First-principles data

MACE-MPA-0 (machine-learned potential) run on FeCoB2 (space group P2_1/m, No. 11), +3.6% [100]/[010] shear strain finished: energy relative to the unstrained cell = 6.905 meV/atom, shear stress = 7.909 GPa
PET-OMat-S (machine-learned potential) run on TiTaGe2Si2 (space group F222, No. 22), +3% [010]/[001] shear strain finished: energy relative to the unstrained cell = 3.749 meV/atom, shear stress = 2.582 GPa
rev-vdW-DF2 run on LaLuY2O6 (space group P3m1), -2.25% biaxial strain in the (0001) plane (remark: doubtful: it includes the strain energy of another functional's geometry) finished: energy relative to the unstrained cell = 10.35 meV/atom
optB88-vdW run on InGaSeTe (space group P-3m1), +2% biaxial strain in the (0001) plane, other dimensions held finished: energy relative to the unstrained cell = 5.913 meV/atom, mean in-plane stress, positive in tension = 1.454 GPa
DFT (PBEsol) run on wurtzite gallium nitride, +1.5% uniaxial deformation along [11-20] finished: energy relative to the unstrained cell = 2.258 meV/atom, uniaxial stress, positive in tension = 4.185 GPa
DFT (PBE) run on ceria (CeO2) (space group Fm-3m, No. 225), +4.5% [110]/[001] shear strain finished: energy relative to the unstrained cell = 4.241 meV/atom, shear stress = 2.232 GPa
DFT (PBE) run on ScPb2TaO6 (space group Pmm2), -1% uniaxial strain along [100] finished: energy relative to the unstrained cell = 0.796 meV/atom, uniaxial stress, positive in tension = -1.787 GPa
RPBE run on ScInO3 (space group R32), -4.5% biaxial strain in the (0001) plane, other dimensions held finished: energy relative to the unstrained cell = 70.35 meV/atom, mean in-plane stress, positive in tension = -21.18 GPa
DFT (PBEsol) run on ordered Mg0.75Zn0.25O (space group Pm-3m, No. 221), +0.75% [001]/[110] shear strain finished: energy relative to the unstrained cell = 0.205 meV/atom, shear stress = 0.962 GPa
PBE+D3(BJ) run on Bi8Te9 (space group R-3m, No. 166), +0.75% uniaxial deformation along [11-20] finished: energy relative to the unstrained cell = 0.268 meV/atom, uniaxial stress, positive in tension = 0.340 GPa
SevenNet-0 (machine-learned potential) run on Sc4InN5 (space group R-3m), +3.38% shear strain between [0001] and [1-100] finished: energy relative to the unstrained cell = 3.510 meV/atom, shear stress = 2.920 GPa
EAM (force field) run on magnesium plumbide (Mg2Pb) (space group Fm-3m, No. 225), +3% uniaxial deformation along [001] finished: energy relative to the unstrained cell = -0.509 meV/atom, uniaxial stress, positive in tension = -0.201 GPa
PET-OMAD-S (machine-learned potential) run on zinc silicon nitride (ZnSiN2) (space group P3m1, No. 156), +2.4% (0001) biaxial strain finished: energy relative to the unstrained cell = 15.63 meV/atom, mean in-plane stress, positive in tension = 9.765 GPa
LAK run on α-quartz germanium dioxide, +3% (0001) biaxial strain finished: energy relative to the unstrained cell = 4.153 meV/atom, mean in-plane stress, positive in tension = 2.050 GPa
optB88-vdW run on SnGeSeTe (space group Pmn2_1, No. 31), -1% uniaxial deformation along [001] finished: energy relative to the unstrained cell = 0.155 meV/atom, uniaxial stress, positive in tension = -0.155 GPa
rev-vdW-DF2 run on W3MoSe8 (space group P-6m2), +1.5% uniaxial strain along [1-100], other dimensions held finished: energy relative to the unstrained cell = 2.580 meV/atom, uniaxial stress, positive in tension = 2.713 GPa